Simulation summary

formula	space group	case	method	remark	result
UNiSb2	P4/nmm	(100) surface, 8.6 Å film	PBEsol+SOC	doubtful: the cells may be in different spin or electronic states, so their differences needn't come from the stated change	E_surf 1.21 J/m2
rhombohedral PtMgO3	R3c	(11-20)-oriented surface, t_film = 5.2 Å	r²SCAN	-	E_surf 1.93 J/m2
cubic GdMg3	Fm-3m	(110)-oriented surface, t_film = 5.1 Å	PBEsol+U	not the ground state	net magnetic moment μ 1.88 Bohr magnetons per atom
K2NiCl5	I4mm	-	HSE	-	maximum local spin moment 0.962 Bohr magnetons
tetragonal CuMoTi2	P4/mmm	(110)-oriented surface, t_film = 6.7 Å	DFT-LDA	-	DOS within ~0.2 eV of E_F 1.029 states/eV per atom
triclinic Sn7GaSi6Ge10	P1	large pair separation	GFN1-xTB (tight binding)	doubtful: it includes the strain energy of another functional's geometry	E_int of the pair (< 0 for attraction) 0.768 eV
NbCrN	P4/nmm	-	vdW-DF2	-	DOS within ~0.4 eV of E_F 0.401 states/eV per atom
Fe10GaAl5	C2	-	BEEF-vdW	-	DOS within ~0.4 eV of E_F 0.747 states/eV per atom; spin polarisation near the Fermi level -46.15 %; maximum local spin moment 2.419 Bohr magnetons
PtGeSb	P21/c	(001) surface, 8.8 Å film	GGA-PBEsol	-	work function Φ 4.72 eV
monoclinic Bi5Ga2Ba5	C2/m	(110)-oriented surface, t_film = 13.4 Å	DFT-LDA	-	DOS within ~0.2 eV of E_F 0.392 states/eV per atom
tetragonal Pd2PtSc	P4/mmm	neutral vacant Pd site (Va_Pd), vs. pure elements, 32 atoms/cell	GGA-PBEsol	-	E_f 1.92 eV
monoclinic FeSc5	C2/m	(100)-oriented surface, t_film = 20.4 Å	HSE	doubtful: it includes the strain energy of another functional's geometry	E_surf 1.11 J/m2